Calculated properties

Co-Mn-Fe compound Co4MnFe3 in Im-3m by HSE06 => calculated band gap E_g 0.00 eV
W-Hg compound W8Hg in I4/mmm, +3.6% uniaxial strain along [001] by HISS => calculated band gap E_g 0.00 eV
Sr-Gd-Zn-Ga compound SrGdZn2Ga2 in P-3m1 by HISS => calculated band gap E_g 0.00 eV
HgZn4S5 in I-4 by r²SCAN0 => calculated band gap E_g 3.52 eV
Ca2SSe in R-3m by GGA-PBEsol => calculated band gap E_g 1.91 eV
Fr2RbBiH6 in Fm-3m by r²SCAN => calculated band gap E_g 2.14 eV
LaSc2NC2 in P-3m1 by LDA => calculated band gap E_g 0.00 eV
AlBN2 in R3m, at 1.5 GPa by r²SCAN => calculated band gap E_g 3.52 eV
Ba-Ag-Zn-Ga compound BaAgZn2Ga in Imm2, at 4 GPa by HSEsol+SOC => calculated band gap E_g 0.00 eV
Zr2ZnC in P63/mmc by MS2 => calculated band gap E_g 0.00 eV
Cd2Ga2S5 in P-3m1 by DD-r²SCANH => calculated band gap E_g 1.93 eV
Ti-Co-Ag-Cu compound TiCoAgCu in P4mm, at 4 GPa by OFR2 => calculated band gap E_g 0.00 eV
SiC in P3m1, +3% biaxial strain in the (11-20) plane, other dimensions held by HSEsol => calculated band gap E_g 2.35 eV [experimental value: unstrained SiC (hexagonal, P63mc): band gap 3.0 eV (293 K)]
rocksalt GaTe in Fm-3m, +2.25% shear strain between [001] and [110] by GGA-PBEsol => calculated band gap E_g 0.00 eV [experimental value: unstrained GaTe (C2/m): band gap 1.66 eV (298 K)]
RbK2H2F in I4/mmm, -0.75% biaxial strain in the (001) plane by GGA-PBEsol => calculated band gap E_g 3.62 eV
Pb5Se4Te in C2/m, +1.5% uniaxial strain along [001] by HSE06 => calculated band gap E_g 0.75 eV